We ran PBEsol ΔSCF on r2SCAN+rVV10 geometries on a Ru atom (in CHO2Ru; bonded to 2 O, and to 2 O of the surface) of the adsorbed product of the step O-Ru(C5H5)* + HCOOH → O-Ru(O2CH)* + CpH (earlier: RuCp2 binds at O-H and loses Cp as CpH) on α-cristobalite SiO2(101) with 4.9 single silanols per nm² (coverage 0.61 per nm²) (remark: not checked against measurements; the product may have lower forms; about the mean of a spin-split line; less sure for a transition metal in a compound) and found that its core-level Ru 3d5/2 binding-energy shift (relative to Ru bonded to 10 C in gaseous RuCp2) is 1.55 eV.
We ran r2SCAN ΔSCF on r2SCAN+rVV10 geometries on a surface Ru atom (bonded to 6 Al and 4 Ru, and to C of the adsorbate; 0.1 Å above the adsorbate-free surface's top heavy atom) beside intact adsorbed NiCp2 on pristine RuAl(110) (coverage 1.00 per nm²) (remark: its lab check passed, but had no case like this; partly dissociated, with a bond stretched by over 18%) and found that its binding energy offset of the ruthenium 3d5/2 photoemission peak from the substrate's own peak is 0.09 eV, its initial-state component of the Ru 3d5/2 binding energy shift with respect to the substrate line is 0.21 eV and its ΔBE_final(Ru 3d5/2) vs. substrate peak is -0.12 eV.